Simulation summary

crystal & system & functional & remark & result \\
\hline
gaseous InMe(OSiH3) & name: methyl(siloxo)indium & ωB97X-D3(BJ) & - & zero-point vibrational energy 1.739 eV \\
SiH3F adsorbed on Si-terminated tetragonal MoSi2(112) & - & detailed balance with unit sticking on r2SCAN+rVV10//rev-vdW-DF2 & the same calculation in rev-vdW-DF2 missed its lab check on binding energies & log10 of the desorption rate constant in s⁻¹ at 200 °C 12.0; log10 of the desorption rate constant in s⁻¹ at 300 °C 12.4; log10 of the desorption rate constant in s⁻¹ at 400 °C 12.7 \\
one Al adatom on a bare (001)-oriented surface of the tetragonal W$_2$N polymorph with the β-Mo$_2$N crystal structure & unreacted with the surface & DFT-PBEsol & the same calculation in r2SCAN+rVV10 missed its lab check; the surface is metastable, as it has a lower form & adatom binding energy E$_b$, free-atom reference (positive = bound) 4.51 eV \\
the gas-phase reaction ZrCp(NMe2)3 → ZrCpH(NMe2)2 + MeN=CH2 & - & transition-state theory on PBE0-D3(BJ) & not checked against measurements & log10(k∞/s⁻¹) at 200 °C -9.2; log10(k∞/s⁻¹) at 300 °C -5.3; log10(k∞/s⁻¹) at 400 °C -2.6 \\
the gas-phase dissociation SiMe2(NHSiMe3) → SiMe2 + NHSiMe3 & - & B2GP-PLYP-D3(BJ)//ωB97X-D3(BJ) & not checked against measurements & BDE at 0 K 3.81 eV \\
β-Ga2O3 (C2/m) with Si on 8.33% of the Ga sites (3.2×10²¹ cm⁻³) & periodic array of neutral dopants, site beside 4 O, at the undoped r2SCAN lattice, no spin-orbit coupling & LAK on r2SCAN geometries & not checked against measurements & E$_F$ − E$_{CBM}$ of the pure host at equal electron concentration with a homogeneous compensating background charge 1.889 eV \\
CH$_3$CO* + O* → CH$_2$CO* + OH* step on the (10$\bar{1}$5) surface of Ru & - & harmonic transition-state theory on r2SCAN+rVV10//rev-vdW-DF2 & the same calculation in rev-vdW-DF2 missed its lab check on barriers & log10(k$_f$/s⁻¹) at 200 °C, per site at unit coverages 2.1; log10(k$_f$/s⁻¹) at 300 °C, per site at unit coverages 3.8; log10(k$_f$/s⁻¹) at 400 °C, per site at unit coverages 5.1; log10(k$_{rev}$/s⁻¹) at 300 °C, per site at unit coverages 4.3 \\
m-hafnia & Ti–O complex (Ti$_\text{Hf}$–O$_\text{i}$), most stable configuration of each charge state & hybrid DFT (HSE06) & not checked against measurements & change in defect formation energy at -1.5% volumetric strain under hydrostatic deformation, charge state 0 -69 meV; change in defect formation energy at +1.5% volumetric strain under hydrostatic deformation, charge state 0 54 meV; change in defect formation energy at -2% biaxial strain in the (001) plane for charge state 0 -169 meV; change in defect formation energy at +2% biaxial strain in the (001) plane for charge state 0 143 meV; formation energy relative to the unstrained crystal at -1% strain under [100] uniaxial stress, defect charge 0 -63 meV; formation energy relative to the unstrained crystal at +1% strain under [100] uniaxial stress, defect charge 0 64 meV \\